Computed values

clean Si(100)-p(2×2) with buckled dimers, C atom (in C5H7O; bonded to 3 H and C; one of 2 alike) of reacted acetylacetone (enol) (split into C5H7O (on Si) and OH (on Si)), coverage = 0.85/nm2
functional: r2SCAN ΔSCF on r2SCAN+rVV10 geometries
remark: other products may be lower; less sure, as electrons probably drifted into a level that the hole pulls down
carbon 1s ionisation energy referred to the adsorbate-free surface's vacuum level after calibration against a single measured line: 290.17 eV

bare alpha-Al₂O₃ (0001), C atom (bonded to H and 3 F) of intact adsorbed CHF3, coverage = 0.73/nm2
functional: r2SCAN ΔSCF on r2SCAN+rVV10 geometries
remark: its lab check passed, but had no case like this; less sure, as electrons probably drifted into a level that the hole pulls down
carbon 1s ionisation energy referred to the adsorbate-free surface's vacuum level after calibration against a single measured line: 298.22 eV

bare Co(0001) surface, C atom (bonded to O and 2 C, and to Co of the surface; one of 2 alike) of intact adsorbed acetylacetone (enol), coverage = 1.19/nm2
functional: RPBE ΔSCF on r2SCAN+rVV10 geometries
remark: its lab check passed, but had no case like this
C 1s core-level binding energy (CLBE, Fermi-level reference, aligned to one measured peak): 285.40 eV

dried amorphous SiO2, with strained, exposed Si and 1.4 free OH per nm², C atom (in CO; bonded to O, and to O and Si of the surface) of reacted CO (inserted into a surface Si-O bond), coverage 0.69 per nm²
functional: r2SCAN ΔSCF on r2SCAN+rVV10 geometries
remark: its lab check passed, but had no case like this; one small patch, and a learned potential made the glass; the surface is metastable, as it has a lower form; other products may be lower; less sure, as electrons probably drifted into a level that the hole pulls down
carbon 1s ionisation energy referred to the adsorbate-free surface's vacuum level after calibration against a single measured line: 294.43 eV

β-Si₃N₄ (0001) surface without adsorbates, C atom (bonded to H and 2 C, and to Si of the surface; C-C 1.47 to 1.57 Å, C-surface Si 1.95 Å) of intact adsorbed aniline, coverage = 0.67/nm2
functional: PBEsol ΔSCF on r2SCAN+rVV10 geometries
remark: its lab check passed, but had no case like this; the surface is metastable, as it has a lower form
carbon 1s ionisation energy referred to the adsorbate-free surface's vacuum level after calibration against a single measured line: 290.42 eV

H-terminated 4H-SiC(0001) (one H per surface Si), surface C atom (bonded to 3 Si, and to O of the adsorbate; 0.5 Å below the adsorbate-free surface's top heavy atom) beside adsorbed atomic O, coverage = 1.02/nm2
functional: HSE06 ΔSCF on r2SCAN+rVV10 geometries
remark: at best metastable, as a reacted form is lower; a bond of the surface opens
carbon 1s ionisation energy referred to the adsorbate-free surface's vacuum level after calibration against a single measured line: 289.48 eV
XPS chemical shift of C 1s from the substrate component: 1.44 eV

uncovered (111) face of CoSi₂ with a terminal silicon–cobalt–silicon trilayer, C atom (in C6H16NSi; bonded to H, N and 2 C; one of 2 alike) of reacted SiH3(NiPr2) (split into C6H16NSi (on Co and Si) and H (on Co and Si)), coverage = 0.91/nm2
functional: RPBE ΔSCF on r2SCAN+rVV10 geometries
remark: its lab check passed, but had no case like this; other products may be lower
C 1s core-level binding energy (CLBE, Fermi-level reference, aligned to one measured peak): 285.42 eV

bare Mo(110), C atom (in C11H13Hf; bonded to 3 H and Hf, and to Mo of the surface) of reacted HfCp2Me2 (split into C11H13Hf (on Mo) and CH3 (on Mo)), coverage 0.89 per nm²
functional: PBEsol ΔSCF on r2SCAN+rVV10 geometries
remark: its lab check passed, but had no case like this; other products may be lower
C 1s core-level binding energy (CLBE, Fermi-level reference, aligned to one measured peak): 283.54 eV

bare Rh(111), C atom (in CO; bonded to O, and to 3 Rh of the surface; one of 2 alike) of reacted W(CO)6 (split into C4O4W (on Rh) and 2 × CO (on Rh)), coverage 1.01 per nm²
functional: r2SCAN ΔSCF on r2SCAN+rVV10 geometries
remark: its lab check passed, but had no case like this; other products may be lower
C 1s core-level binding energy (CLBE, Fermi-level reference, aligned to one measured peak): 285.23 eV

a-HfO₂ functionalized with OH at 6.7 groups/nm², C atom (in CH3; bonded to 3 H, and to O of the surface) of reacted CH2 (turned into CH3 (with H from the slab, on O)), coverage = 0.84/nm2
functional: PBEsol ΔSCF on r2SCAN+rVV10 geometries
remark: its lab check passed, but had no case like this; one small patch, and a learned potential made the glass; other products may be lower
carbon 1s ionisation energy referred to the adsorbate-free surface's vacuum level after calibration against a single measured line: 290.45 eV

gaseous 4-methylamino-3-penten-2-one (Hacnac), C atom (bonded to 3 H and C; C-C 1.49 Å), isolated-molecule calculation
functional: r2SCAN ΔSCF on r2SCAN+rVV10 geometries
C 1s BE (vs. E_vac, one-point calibration to experiment): 291.10 eV
C 1s XPS peak shift in binding energy, referenced to C with 4 bonded H neighbours in CH₄ vapour: 0.26 eV
initial-state C 1s chemical shift referenced to C bonded to 4 H atoms in the free CH₄ molecule: 0.96 eV
final-state term of ΔBE(C 1s) vs. gas-phase CH₄ (reference C bonded to 4 H): -0.70 eV

gaseous trimethoxo(pentamethylcyclopentadienyl)titanium (Ti(C5Me5)(OMe)3), C atom (bonded to 3 C and Ti; one of 5 alike), isolated-molecule calculation
functional: r2SCAN ΔSCF on r2SCAN+rVV10 geometries
C 1s BE (vs. E_vac, one-point calibration to experiment): 289.59 eV
C 1s XPS peak shift in binding energy, referenced to C with 4 bonded H neighbours in CH₄ vapour: -1.25 eV
initial-state C 1s chemical shift referenced to C bonded to 4 H atoms in the free CH₄ molecule: 0.72 eV
final-state term of ΔBE(C 1s) vs. gas-phase CH₄ (reference C bonded to 4 H): -1.97 eV

gaseous cyclopentadiene (CpH), C atom (bonded to 2 H and 2 C), isolated molecule
functional: PBEsol ΔSCF on r2SCAN+rVV10 geometries
C 1s BE (vs. E_vac, one-point calibration to experiment): 291.01 eV
C 1s XPS peak shift in binding energy, referenced to C with 4 bonded H neighbours in CH₄ vapour: 0.18 eV

bare Cu(111), C atom (bonded to 3 H and S) of intact adsorbed MeSO3H, coverage 1.14 per nm²
functional: RPBE ΔSCF on r2SCAN+rVV10 geometries
remark: its lab check passed, but had no case like this
C 1s core-level binding energy (CLBE, Fermi-level reference, aligned to one measured peak): 285.67 eV

bare (010) surface of NiSi (space group Pnma, b < a and b < c), C atom (bonded to H and 2 C, and to Ni of the surface; one of 2 alike) of intact adsorbed CoCp(CO)2, coverage = 0.89/nm2
functional: r2SCAN ΔSCF on r2SCAN+rVV10 geometries
remark: its lab check passed, but had no case like this; the thin slab distorts; the surface is metastable, as it has a lower form; partly dissociated, with a bond stretched by over 18%; a bond of the surface opens
C 1s core-level binding energy (CLBE, Fermi-level reference, aligned to one measured peak): 283.97 eV

bare TiN(100), C atom (bonded to 3 H and Al) of intact adsorbed AlMe3, coverage 0.86 per nm²
functional: PBEsol ΔSCF on r2SCAN+rVV10 geometries
remark: its lab check passed, but had no case like this; the hole is probably overscreened in this small cell
C 1s core-level binding energy (CLBE, Fermi-level reference, aligned to one measured peak): 284.29 eV